Calculated properties

Compound  System  Functional  Remark  Binding energy Eb of the titanium 2p3/2 level with respect to the vacuum level of the surface without adsorbates (calibrated to one measured line) [eV]
hydroxylated anatase TiO2(001), with 4.7 terminal OH per nm²  surface Ti atom (bonded to 6 O; 1.6 Å below the adsorbate-free surface's top heavy atom) beside intact adsorbed HfCl4, coverage 0.78 per nm²  PBEsol ΔSCF on r2SCAN+rVV10 geometries  its lab check passed, but had no case like this; the real surface's full reconstruction is left out; its calibration, in a metal, may not carry over; less sure, as electrons probably drifted into a level that the hole pulls down; less sure for a transition metal in a compound  463.19